DFT results

| compound | symmetry | case | method | remark | result |
|---|---|---|---|---|---|
| diamond-cubic Ge | - | erbium at a substitutional site | DFT-r2SCAN | - | QTAIM charge of the Er atom with the defect in the +1 charge state 1.53 e; QTAIM charge of the Er atom with the defect in the -1 charge state 1.61 e |
| OH adsorbed on bare monoclinic HfO2(-111) | - | coverage 0.76 per nm², intact | RPBE-D3//r2SCAN+rVV10 | not checked against measurements | E<sub>ads</sub> (negative for stable adsorption) -1.67 eV |
| one Cr atom adsorbed on 6% biaxially tensile-strained free-standing monolayer h-BN with a single B vacancy | - | - | r2SCAN+rVV10 | this method missed its lab check | binding strength at the deepest site, measured from the isolated atom (positive if bound) 9.34 eV; penetration transition-state energy vs. free atom -8.87 eV; most favorable site energy measured from bulk chromium -5.59 eV; saddle-point energy for Cr permeation through the sheet, relative to bulk Cr -5.12 eV; energy relative to an adatom on the pristine sheet at its deepest site -9.00 eV; energy change from an adatom on the pristine sheet to the transition state for crossing the sheet -8.53 eV |
| elementary step Si<sub>3</sub>H<sub>8</sub>* + * → SiH<sub>3</sub>SiH<sub>2</sub>SiH<sub>2</sub>* + H* on CoSi<sub>2</sub>(111) with Si termination | - | - | harmonic transition-state theory on RPBE//rev-vdW-DF2 | the saddle is mainly another motion than the bond's breaking | log10 of the reactive sticking probability at 300 °C -9.8 |
| AlH(CH<sub>3</sub>)<sub>2</sub>I + ScI<sub>2</sub> → Al(CH<sub>3</sub>)<sub>2</sub>I + ScHI<sub>2</sub> reaction with all species adsorbed on Al/Sc-terminated Al<sub>3</sub>Sc(111) | - | - | harmonic transition-state theory on rev-vdW-DF2 | this method missed its lab check on barriers; the barrier may be too low, as DFT didn't follow the whole path | log10 of the reverse rate constant in s⁻¹ at 300 °C, per site at unit coverages 11.3 |
| clean (110) surface of tungsten | - | tetrakis(dimethylamido)molybdenum adsorbed on a full inhibitor layer of butanethiol (bound by BuSH → C4H9* + S* + ½ H2; 2.7 per nm²), 1.48 nm² surface unit cell | transition-state theory on optB88-vdW//r2SCAN+rVV10 | not checked against measurements; with estimated vibrations | activation energy of non-dissociative desorption at 250 °C (Arrhenius) 1.07 eV; common logarithm of k<sub>des</sub> in s⁻¹ for the molecularly adsorbed species leaving intact at 150 °C 5.9; common logarithm of k<sub>des</sub> in s⁻¹ for the molecularly adsorbed species leaving intact at 250 °C 8.3; common logarithm of k<sub>des</sub> in s⁻¹ for the molecularly adsorbed species leaving intact at 350 °C 10.0 |
| BeSe | F-43m | 1/6[11-2](111) slip, glide-set slip next to an existing ISF, twinning path | LDA on r2SCAN geometries | not checked against measurements | unstable SFE with respect to the perfect crystal, out-of-plane relaxation only 1127 mJ/m²; generalized stacking fault energy (GSFE) at the end of the slip path, referenced to the perfect crystal, relaxed only normal to the fault plane 22.1 mJ/m² |
| rhombohedral InGaZnO<sub>4</sub> (R3m) with Al substituting for 25% of the In (3.1×10²¹ dopants per cm³) | - | layered Ga/Zn ordering, periodically repeated neutral impurities, r2SCAN lattice of the pure host crystal, spin-orbit coupling not included | TASK on r2SCAN geometries | not checked against measurements | theoretical undoped host band gap 2.669 eV; theoretical E<sub>LUMO</sub> − E<sub>HOMO</sub> of the doped cell over the sampled k-points 2.722 eV |
| calcium and titanium co-doped zinc blende GaN, 8.33 at.% Ca and 8.33 at.% Ti on the cation sublattice | - | cell and ions relaxed to zero stress, single Ga<sub>40</sub>Ca<sub>4</sub>Ti<sub>4</sub>N<sub>48</sub> SQS cell | DFT (LDA) | not checked against measurements | ΔE relative to wurtzite 10.7 meV per formula unit |
| an O vacancy with 2 N in place of 2 O beside it near the interface of amorphous Al2O3 on amorphous InGaZnO4 | - | 0.6 Å into the amorphous Al2O3 from interface 1 | DFT-HSE06 | one site in one model | net spin magnetic moment in charge state +1 1 μ_B; Hirshfeld spin population of the most spin-polarized atom, N, charge state +1 0.84 μ_B |
| Ca<sub>2</sub>Pd<sub>2</sub>Cd | Immm | structure optimized with r2SCAN, axes chosen so that c > b > a | r2SCAN + Boltzmann transport with a constant mean free path | this method missed its lab check; the bands' parts of the mean Hall coefficient nearly cancel, so unequal scattering could change even its sign | n<sub>H</sub>(295 K) from the magnitude of the mean Hall coefficient 17.6 ×10²² cm⁻³; Hall mobility per nm of mean free path at 295 K 0.252 cm² V⁻¹ s⁻¹ |
| Mg2Ni3Si | R-3m | (0001) top surface, current along [11-20], single crystal with fully diffuse surfaces | r2SCAN + a Boltzmann size-effect model | not checked against measurements; its bulk resistivity comes from a calculation that missed its lab check | 295 K resistivity of a 5 nm-thick film 68.3 micro-ohm cm; 295 K resistivity of a 10 nm-thick film 47.9 micro-ohm cm; 295 K resistivity of a 20 nm-thick film 35.8 micro-ohm cm |
| SiO<sub>2</sub> on Si<sub>0.75</sub>Ge<sub>0.25</sub>(001) biaxially strained to the Si lattice constant | - | Si dangling bond (backed by two Si and one O) (charge 0; spin moment 1 μB; 0.8 Å into the Si0.75Ge0.25 from the interface; nearest its centre are Si at 0.0 Å, O at 1.6 Å and Si at 2.3 Å) in a stack | PBEsol on HSE06 geometries | atoms' shifts narrowly missed their lab check; one small model of the interface; the alloy is an ordered stand-in | defect-induced initial-state O 1s core-level shift for one atom 4.0 Å from the defect center 0.09 eV |
| H-covered Ge(001)-2×1 | - | neutral P atom on Ge's site, 1.28 nm² cell | rev-vdW-DF2//r2SCAN+rVV10 | r2SCAN+rVV10 missed its lab check | sixth-layer segregation energy, referenced to the ninth layer, negative if favourable -0.02 eV; segregation energy from the ninth atomic layer to the top atomic layer, with that site's H gone to the gas as ½ H2 (negative if favourable) -0.66 eV |
| Cu | Fm-3m | freestanding (111) thin film (t = 1.86 nm), slab of 9 atomic layers, ordered F adlayer (9 atoms/nm²) on the top surface | RPBE on rescaled r2SCAN geometries | not checked against measurements | surface binding energy per adsorbed F atom with respect to ½ F<sub>2</sub> (negative if favourable, not ZPE-corrected) -2.44 eV |
| monoclinic (P21/c) ZrO2 with Fe on 6.25% of the cation sites and compensating vacancies on 1.56% of the O sites | - | stress-free, one quasi-random Zr30Fe2O63 cell | DFT-HSE06 | not checked against measurements | shortest cell edge in the pseudocubic setting 5.148 Å; intermediate pseudocubic lattice parameter 5.174 Å; longest edge of the pseudocubic cell 5.319 Å |
| gallium- and yttrium-codoped wurtzite AlN, with 16.7% and 16.7% of cation sites occupied, respectively | - | cell and ions relaxed to zero stress, single Al<sub>32</sub>Ga<sub>8</sub>Y<sub>8</sub>N<sub>48</sub> SQS cell | r2SCAN+rVV10 | - | effective coordination number around Al 4.0; average bond length of Al 1.908 Å; effective coordination number around Ga 4.0; average bond length of Ga 1.963 Å; effective coordination number around Y 4.0; average bond length of Y 2.205 Å |
| bare Pt(111) | - | reaction HfCp2Cl2 → C10H9Cl2Hf* + H* (by C-H scission; HfCp2Cl2 = dichlorobis(cyclopentadienyl)hafnium), 1.07 nm² cell | optB88-vdW//r2SCAN+rVV10 | r2SCAN+rVV10 missed its lab check on barriers; a lower path may exist; its electronic state is in doubt | transition-state energy referenced to the reactants at infinite separation -0.71 eV |
| neutral hydrolysis of the Si–C bond of the SiC or SiCO model cluster Si(OH)<sub>2</sub>F-CH<sub>2</sub>SiH<sub>3</sub> in water | - | +3 explicit H2O, pure H2O, associative | PBE0-D3(BJ)/SMD//B3LYP-D4 | this method missed its lab check | ΔG of the reactant complex vs. separated reactants (25 °C) 4.8 kJ mol⁻¹; Gibbs energy of the addition intermediate at 25 °C measured from the isolated reactants 77.8 kJ mol⁻¹; Gibbs free energy of TS2 (Si–C bond cleavage with 3 H transfers) relative to the separated reactants at 25 °C 165.7 kJ mol⁻¹; Gibbs free energy of the product complex relative to the separated reactants at 25 °C -61.6 kJ mol⁻¹ |
| solid Pb(Me)4 | - | molecular crystal, space group Pa-3, 8 formula units per primitive cell | r2SCAN-D4//rev-vdW-DF2 | the same calculation in rev-vdW-DF2 missed its lab check on differences between like compounds; melting and decomposition are ignored; this method overstates metal-organics' vapor pressures, on average over tenfold; the crystal has an imaginary mode | common logarithm of the equilibrium vapor pressure in Pa at -125 °C -2.0; common logarithm of the equilibrium vapor pressure in Pa at -75 °C 2.2; common logarithm of the equilibrium vapor pressure in Pa at -25 °C 4.7; common logarithm of the equilibrium vapor pressure in Pa at 25 °C 6.3; sublimation point at 1 Torr 197 K |
| phenol adsorbed on Ru(0001), with a quarter layer of O in hcp hollows (2×2) | - | molecular adsorbate, areal density 0.99 nm⁻² | vdW-DF2 | not checked against measurements | E<sub>ads</sub> (negative for stable adsorption) -0.69 eV |
| wurtzite Al<sub>0.67</sub>Sc<sub>0.33</sub>N doped with 8.33% B on the cation sites | - | cell and ions relaxed to zero stress, single Al<sub>28</sub>Sc<sub>16</sub>B<sub>4</sub>N<sub>48</sub> SQS cell | r2SCAN+rVV10 | this method missed its lab check | ion-clamped dielectric constant perpendicular to c 5.12; electronic dielectric constant along [0001] 5.35 |
| reaction SiH3N(CH3)2* → SiH2N(CH3)2* + H* on Ni-terminated δ-Ni2Si(100) (axes b < a < c) precovered with 1.3 iPr-amd per nm² | - | 1.57 nm² cell, iPr-amd: N,N'-diisopropylacetamidinate | rev-vdW-DF2 | this method missed its lab check on clean surfaces' barriers; the layer rearranges into a higher form than its reference, and a lower one may exist; the clean surface's cell may differ in width | transition-state destabilization relative to the clean surface, both energies referenced to the gas (positive = less stable) 0.63 eV |
| H<sub>2</sub> on the Si-terminated (111) surface of NiSi<sub>2</sub> | - | - | rev-vdW-DF2 | - | ΔZPE_ads 0.03 eV; net Bader charge of the adsorbate -0.01 e; adsorption-induced work function change at a coverage of one adsorbate per 1.15 nm² 0.00 eV; highest unscaled harmonic adsorbate frequency ω<sub>max</sub> 4277 cm⁻¹ |
| ZnInGaO4 | R3m | P on O's site, ordered model, (3 Ga + 1 Zn)-coordinated O site, charge +1, P relaxed off the site, no free-carrier scattering, 1e20 defects/cm³ | HSE06 (partly with r2SCAN force constants) + T-matrix and Boltzmann transport | the same calculation in r2SCAN missed its lab check on dopants that give free carriers; the defect's scattering is probably a little low; the real, disordered material conducts heat much less well | phonon thermal conductivity normal to the c-axis at 300 K 19.9 W/(m K); c-axis lattice thermal conductivity κ<sub>L</sub> at 300 K 15.7 W/(m K) |
| gaseous TaCl2(OEt) | - | name: dichloro(ethoxo)tantalum | ωB97M-V without VV10//ωB97X-D3(BJ) | not checked against measurements; spin-contaminated | mean static electronic polarizability ⟨α⟩ 15.9 Å³ |
| organosilica glass (SiCOH) with Si:CH3 = 3:2 (model composition Si<sub>27</sub>C<sub>18</sub>O<sub>45</sub>H<sub>54</sub>) | - | reaction Si-O + HCl → Si-Cl + H-O of one molecule with one Si-O bond, one typical bond, r = 1.62 Å, θ(Si–O–Si) = 150°, nearest neighbors of attacked Si: 3 O and 1 C, of leaving O: 2 Si | transition-state theory on r2SCAN+rVV10 | not checked against measurements; the glass is a bond-switching model; may be several orders of magnitude too high; rough, as the saddle's unstable mode wasn't resolved; no tunnelling or back reaction | log10 of the rate constant in s⁻¹ from the pre-reaction complex at 25 °C -17.9; log10(r/s⁻¹) for the per-bond rate r at 25 °C and an equilibrium gas pressure of 1 bar -18.9 |
| V_O in a-In-Ga-Zn-O (In:Ga:Zn = 1:4:1) | - | realization no. 4 of the 174-atom cell | DFT-r2SCAN | a learned potential made the glass; not checked against measurements; the RPA puts such levels lower in energy | +2/0 transition level depth below the conduction band edge, from the global-minimum site of each charge state -0.03 eV |
| amorphous In-Ga oxide (In:Ga = 1:1) | - | In atom (neighbours O at 2.08, 2.09, 2.10, 2.12 and 2.22 Å; nearest metal Ga at 2.88 Å; 2.6 Å from the defect) at an O vacancy (charge +1; the missing O was bonded to 3 In and 1 Ga; nearest metals Ga at 1.8 Å, In at 2.3 Å, In at 2.6 Å, In at 2.7 Å and Ga at 3.6 Å) | DFT-r2SCAN | a learned potential made the glass; this form is never the stable one in HSE06 | local s spin magnetization inside the PAW sphere 0.002 electrons; on-site p spin magnetisation within the PAW radius 0.000 electrons; d spin density integrated over the atom's PAW sphere 0.001 electrons |
| SrTiO<sub>3</sub>-based perovskite alloy with 1 La on the Sr sublattice and 1 Al on the Ti sublattice per 8 formula units | - | space group P1, single quasi-random configuration, relaxed stress-free cell | HSE06 on r2SCAN+rVV10 geometries | not checked against measurements | theoretical electronic band gap 3.44 eV |
| isolated neutral B–Mg diatomic system | - | energies in the center-of-mass system, classical scattering by the repulsive branch of the lowest state identified | scalar-relativistic LDA | not checked against measurements | cross section for momentum transfer at an energy of 100 eV 1.57 Å²; cross section for momentum transfer at an energy of 300 eV 0.764 Å²; cross section for momentum transfer at an energy of 1000 eV 0.295 Å²; cross section for momentum transfer at an energy of 3000 eV 0.0961 Å² |
| clean Si(111)-2×2 adatom surface | - | neutral As atom on Si's site, surface cell area 1.54 nm² | HSE06-D3(BJ)//r2SCAN+rVV10 | r2SCAN+rVV10 missed its lab check | segregation energy from the sixth atomic layer to an adatom's place (negative if favourable) -0.68 eV; segregation energy from the sixth atomic layer to the top atomic layer (a site that bears an adatom) (negative if favourable) -0.57 eV; segregation energy from the sixth atomic layer to the top atomic layer (a threefold site) (negative if favourable) -1.33 eV; E(layer 2) − E(layer 6) -0.27 eV; segregation energy, 6th atomic layer → 3rd atomic layer (negative = favourable) -0.25 eV |